First-principles data

formula, symmetry, case, method, result
PbMnSr2Te4, "P2/m, No. 10", -, PET-OMat-S (machine-learned potential), lowest zone-centre optic mode frequency (negative when imaginary) 33.26 cm⁻¹
HgCd4SSe4, "R3m, No. 160", +1.6% biaxial strain in the (0001) plane, r2SCAN meta-GGA, lowest zone-centre optic mode frequency (negative when imaginary) 19.82 cm⁻¹
Rb2KZrOF5, I4mm, -, DFT (PBEsol), lowest zone-centre optic mode frequency (negative when imaginary) -72.56 cm⁻¹; average high-frequency dielectric constant 2.272; isotropically averaged refractive index n(λ → ∞) 1.507; birefringence Δn (n_e − n_o) 0.050
Zn3SSeTe, "Imm2, No. 44", -, r2SCAN meta-GGA, lowest zone-centre optic mode frequency (negative when imaginary) 59.09 cm⁻¹
CuZnTiHf, "P4mm, No. 99", -, DFT (PBEsol), lowest zone-centre optic mode frequency (negative when imaginary) 132.2 cm⁻¹; ab-plane electron-phonon resistivity at 300 K 19.91 μΩ-cm; phonon contribution to the c-axis resistivity at 300 K 43.55 μΩ-cm; electron-phonon coupling strength λ 0.279; electron mean free path λ (300 K) 6.901 nm
VMg3O4, "P2/c, No. 13", -1.2% biaxial strain in the (100) plane, HSE06 hybrid DFT, lowest zone-centre optic mode frequency (negative when imaginary) 222.6 cm⁻¹
CdZn3Se2Te2, Pm, "-3.6% biaxial strain in the (010) plane, other dimensions held", r2SCAN meta-GGA, lowest zone-centre optic mode frequency (negative when imaginary) 33.29 cm⁻¹
Zn2MgSrF8, "Cmmm, No. 65", +0.8% biaxial strain in the (001) plane, DFT (PBEsol), lowest zone-centre optic mode frequency (negative when imaginary) 36.66 cm⁻¹; average high-frequency dielectric constant 2.322; isotropically averaged refractive index n(λ → ∞) 1.524
Zn5Cu3, "Cmmm, No. 65", -, DFT (PBEsol), lowest zone-centre optic mode frequency (negative when imaginary) 85.38 cm⁻¹; electron-phonon coupling strength λ 0.263; electron mean free path λ (300 K) 23.05 nm
AlGaMgSeSTe2, "P1, No. 1", +0.5% biaxial strain in the (010) plane, r2SCAN meta-GGA, lowest zone-centre optic mode frequency (negative when imaginary) 68.39 cm⁻¹; average high-frequency dielectric constant 6.010; isotropically averaged refractive index n(λ → ∞) 2.451
Al3NiIr2Ti3, "P-62m, No. 189", +3% biaxial strain in the (0001) plane, r2SCAN meta-GGA, lowest zone-centre optic mode frequency (negative when imaginary) 89.75 cm⁻¹
Zr3MgO, "Pm-3m, No. 221", -, DFT-LDA, lowest zone-centre optic mode frequency (negative when imaginary) 91.88 cm⁻¹
cobalt phosphoselenide (CoPSe), "P213, No. 198", on the lattice of RhPSe, vdW-DF2, lowest zone-centre optic mode frequency (negative when imaginary) 122.2 cm⁻¹
InSr2BaO, "P4/mmm, No. 123", -, SevenNet-0 (machine-learned potential), lowest zone-centre optic mode frequency (negative when imaginary) 63.64 cm⁻¹
Zn2AuBa, "R3m, No. 160", -, PET-OMAD-S (machine-learned potential), lowest zone-centre optic mode frequency (negative when imaginary) 54.07 cm⁻¹
Li7O2I3, "I4/mmm, No. 139", -, MACE-MPA-0 (machine-learned potential), lowest zone-centre optic mode frequency (negative when imaginary) 38.69 cm⁻¹